{"compound": "rhombohedral CaBi2Te4", "space_group": "R-3m, #166", "system": "hole transport", "method": "r2SCAN + spin-orbit coupling", "remark": "The undoped crystal's own electrons and holes change the coefficient by 10 μV/K or more up to 10¹⁸ per cm³ at 300 K, up to 10¹⁹ at 600 K and up to 10²⁰ at 900 K, and the second set's often at heavier doping and lower temperature too. Those values, of which some even have their sign reversed, hang on the gap, and on giving electrons and holes the same relaxation time. r2SCAN usually makes a gap too narrow. HSE06 gives these bands a gap of 0.16 eV", "highest power factor over relaxation time (with a coefficient of at least 100 microvolt per K, 900 K) [×10¹⁰ W/(m K² s)]": 11}
{"compound": "AgIrS2", "space_group": "P63/mmc", "method": "r2SCAN", "field gradient Vzz (Ir) [×10²¹ V/m²]": 13.7, "field gradient's asymmetry (Ir)": 0.00, "quadrupole coupling size (Ir) [MHz]": 270, "highest NQR line (Ir) [MHz]": 135}
{"compound": "rhombohedral HgCd2O3", "space_group": "R-3m, #166", "system": "Hg interstitial", "method": "r2SCAN with HSE06 band edges", "remark": "further charges may be stable", "transition level above valence band (+2/+1) [eV]": 1.24, "transition level below conduction band (+2/+1) [eV]": 0.07, "transition level above valence band (+1/0) [eV]": 1.30, "transition level below conduction band (+1/0) [eV]": 0.02}
{"compound": "orthorhombic LaIrO3", "space_group": "Pnma, #62", "method": "r2SCAN", "quadrupole coupling size (Ir) [MHz]": 122, "highest NQR line (Ir) [MHz]": 63.0}
{"compound": "hcp Tm", "space_group": "P63/mmc", "method": "HSE06+D3", "remark": "4f moments left out", "spin moment of Tm [μB]": 0.37, "experiment": "ordered moment 7 μB (hexagonal, for Tm, neutron diffraction)"}
{"compound": "monoclinic Y4FeAu", "space_group": "C2/c, #15", "method": "r2SCAN", "field gradient Vzz (Au) [×10²¹ V/m²]": 6.24, "field gradient's asymmetry (Au)": 0.92, "quadrupole coupling size (Au) [MHz]": 82.5, "highest NQR line (Au) [MHz]": 46.7}
{"compound": "tetragonal Hf4FeCo3", "space_group": "I4/mmm, #139", "method": "r2SCAN + spin-orbit coupling", "magnetic anisotropy constant [MJ/m³]": -0.11, "magnetic anisotropy energy [meV per magnetic atom]": -0.022}
{"compound": "monoclinic Pr3Si2O7Cl3", "space_group": "P21, #4", "method": "r2SCAN", "remark": "signs depend on the cell's orientation", "second-harmonic coefficient (d16) [pm/V]": -1.25, "second-harmonic coefficient (d22) [pm/V]": -1.05, "second-harmonic coefficient (d14) [pm/V]": -0.75, "second-harmonic coefficient (d23) [pm/V]": 0.25}
{"compound": "orthorhombic Sn2GeTe3", "space_group": "Immm, #71", "method": "r2SCAN+rVV10", "field gradient's asymmetry (Ge)": 0.09}
{"compound": "trigonal FeCoSi", "space_group": "P-3m1, #164", "method": "r2SCAN", "mean Bader charge (Fe) [e]": 0.11, "mean Bader charge (Co) [e]": -0.36, "mean Bader charge (Si) [e]": 0.26}
{"compound": "trigonal VCrC", "space_group": "P3m1, #156", "method": "r2SCAN", "mean spins by Hirshfeld partitioning (Cr) [μB]": 0.87}
{"compound": "rhombohedral Rb2AlTe3O12", "space_group": "R-3m, #166", "method": "r2SCAN", "spin wave stiffness [meV Å²]": 522, "exchange stiffness [pJ/m]": 0.83}
{"compound": "hexagonal Hf6IrSe2", "space_group": "P-62m, #189", "method": "r2SCAN", "field gradient Vzz (Ir) [×10²¹ V/m²]": 26.7, "field gradient's asymmetry (Ir)": 0.00, "quadrupole coupling size (Ir) [MHz]": 526, "highest NQR line (Ir) [MHz]": 263}
{"compound": "triclinic C6H18FeHgN4Sb2Se5", "space_group": "P-1, #2", "method": "r2SCAN+rVV10", "field gradient Vzz (Hg) [×10²¹ V/m²]": 22.9, "field gradient's asymmetry (Hg)": 0.53, "quadrupole coupling size (Hg) [MHz]": 214, "highest NQR line (Hg) [MHz]": 112}
{"compound": "tetragonal La2IrZn3Ga4", "space_group": "P-4m2, #115", "method": "r2SCAN", "quadrupole coupling size (Ir) [MHz]": 360, "highest NQR line (Ir) [MHz]": 180}
{"compound": "monoclinic Zn2Sn2SbAs3", "space_group": "C2, #5", "method": "r2SCAN+rVV10", "rms displacement at 298 K (Zn, a) [Å]": 0.114, "rms displacement at 298 K (Zn, b) [Å]": 0.116, "rms displacement at 298 K (Zn, c) [Å]": 0.115, "rms displacement at 298 K (Sn, a) [Å]": 0.098, "rms displacement at 298 K (Sn, b) [Å]": 0.101, "rms displacement at 298 K (Sn, c) [Å]": 0.101}
{"compound": "tetragonal Ag2BiSbSe4", "space_group": "I-4m2, #119", "method": "r2SCAN", "quadrupole coupling size (Sb) [MHz]": 46.2, "highest NQR line (Sb) [MHz]": 13.9}
{"compound": "triclinic Sc11Nb3O24", "space_group": "P1, #1", "system": "Nb-site vacancy, Wyckoff position 1a at (0.39, 0.68, 0.84), chemical potentials most favourable to the defect", "method": "r2SCAN with HSE06 band edges", "formation energy with Fermi level at valence band top (charge +3) [eV]": 3.01, "formation energy with Fermi level at valence band top (charge +2) [eV]": 4.29, "formation energy with Fermi level at valence band top (charge 0) [eV]": 6.76, "formation energy with Fermi level at valence band top (charge -1) [eV]": 8.43}
{"compound": "AuTe2Cl", "space_group": "Cmcm", "system": "holes", "method": "r2SCAN + spin-orbit coupling", "remark": "The undoped crystal's own electrons and holes change the coefficient by 10 μV/K or more up to 10²⁰ per cm³ at 300 K, up to 10²⁰ at 600 K and up to 10²⁰ at 900 K, and the second set's often at heavier doping and lower temperature too. Those values, of which some even have their sign reversed, hang on the overlap, and on giving electrons and holes the same relaxation time. r2SCAN can close a real gap. HSE06 gives these bands no gap", "Seebeck coefficient at 300 K (doping 1e+20 per cm³) [μV/K]": 8}
{"compound": "orthorhombic CaAuZn3", "space_group": "Cmcm, #63", "system": "197Au Mössbauer spectroscopy", "method": "r2SCAN", "quadrupole splitting (Au) [mm/s]": -1.27, "field gradient Vzz (Au) [×10²¹ V/m²]": -11.8, "field gradient's asymmetry (Au)": 0.28}
{"compound": "Ni(CO3)(O2)", "space_group": "P1", "method": "r2SCAN+U+rVV10", "hole density of states mass [m_e]": 8.3, "effective density of valence states at 300 K [per cm³]": 5.9e+20, "distance to the next valence band of its spin [eV]": 0.14}
{"compound": "orthorhombic Y7Au2Te2", "space_group": "Imm2, #44", "system": "197Au Mössbauer spectroscopy", "method": "r2SCAN", "quadrupole splitting (Au) [mm/s]": 1.88, "field gradient Vzz (Au) [×10²¹ V/m²]": 17.3, "field gradient's asymmetry (Au)": 0.43}
{"compound": "hexagonal gadolinium indate", "system": "Gd 3d5/2 XPS peak", "method": "HSE06", "binding energy from the valence band top [eV]": 1179.47}
{"compound": "monoclinic Ca3AuAl3", "space_group": "C2/m, #12", "method": "r2SCAN", "field gradient Vzz (Au) [×10²¹ V/m²]": 17.0, "field gradient's asymmetry (Au)": 0.11, "quadrupole coupling size (Au) [MHz]": 225, "highest NQR line (Au) [MHz]": 113}